[mTASK] beryllia in Pm-3n, neutral O self-interstitial, 48 atoms per supercell: theoretical widest band gap in the vicinity of the Fermi level = 7.728 eV, theoretical electronic gap between occupied and empty levels = 7.728 eV [measured: undoped BeO (P63mc): band gap 10.4 eV]
[r2SCAN+rVV10] MoW3Se6Te2 in Imm2, neutral Se monovacancy (next to 3 W), 24 atoms per supercell: theoretical widest band gap in the vicinity of the Fermi level = 0.582 eV, theoretical electronic gap between occupied and empty levels = 0.582 eV
[DFT-HSE06] Y3O4Br in Cmcm, I substituting for Br, 25% I: theoretical widest band gap in the vicinity of the Fermi level = 5.690 eV, theoretical electronic gap between occupied and empty levels = 5.690 eV
[SCAN+rVV10] Sn3MgO4, neutral Mg monovacancy in a sheet, 32 atoms per supercell: theoretical widest band gap in the vicinity of the Fermi level = 1.728 eV, theoretical electronic gap between occupied and empty levels = 0.849 eV
[DD-PBE0] GaCuSi2O6 in R3, neutral antisite Cu on the Si sublattice (site 1 of 2), 40 atoms per supercell: theoretical widest band gap in the vicinity of the Fermi level = 2.052 eV, total spin magnetic moment of the cell = 3 μ_B, largest local spin magnetic moment μ_spin = 0.662 μ_B
[DFT (LDA)] Sc7NiBr12 in R-3: theoretical widest band gap in the vicinity of the Fermi level = 0.357 eV, theoretical electronic gap between occupied and empty levels = 0.000 eV
[revPBE0] CaSeO4 in Cmce: theoretical widest band gap in the vicinity of the Fermi level = 6.850 eV, theoretical electronic gap between occupied and empty levels = 6.850 eV
[DFT-PBEsol] ordered CdSe0.5Te0.5 in P-4m2: theoretical widest band gap in the vicinity of the Fermi level = 0.402 eV, theoretical electronic gap between occupied and empty levels = 0.402 eV